Calculated properties

| formula | space group | method | heat of formation [eV atom⁻¹] |
|---|---|---|---|
| ordered ZnGa0.25Al1.75 | No. 160 | PBEsol | 0.05 |